{"formula": "Mn2FeC6N6", "sg": "P-31m", "case": "neutral N-on-C antisite, 30-atom cell", "xc": "DFT-r2SCAN", "net spin magnetisation per cell [μB]": 1, "maximum local spin moment [μB]": 4.432}
{"formula": "Zn₄Sn₃MgO₈", "sg": "Pm", "case": "N_{O} (site 8 of 8), on 1 of 16 sublattice sites", "xc": "DFT (LDA)", "net spin magnetisation per cell [μB]": 1, "maximum local spin moment [μB]": 0.492}
{"formula": "ordered Hf₀.₈Zr₀.₂S₂", "sg": "C2/m", "case": "As_{S} (site 1 of 5), 5% As doping", "xc": "DFT (LDA)", "remark": "doubtful", "net spin magnetisation per cell [μB]": 0.193, "maximum local spin moment [μB]": 0.072}
{"formula": "Al₄BaS₇", "sg": "Pmn2₁", "case": "P_{S} (site 3 of 4), on 1 of 14 sublattice sites", "xc": "LDA+SOC", "net spin magnetisation per cell [μB]": 1.004, "maximum local spin moment [μB]": 0.300, "maximum absolute site-resolved orbital moment m_orb [μB]": 0.003}